When a P–F defect pair (P_Si–F_i) in 4H-SiC (4H, defect at Si(k), charge state +1 with S = 1/2, symmetry close to C1) is calculated with DD-PBE0 on HSE06 geometries (remark: this charge is never the stable one), the net spin on all the C atoms is 0.82 electrons, the net spin on all the F atoms is 0.09 electrons, the net spin on all the P atoms is 0.01 electrons and the net spin on all the Si atoms is 0.07 electrons.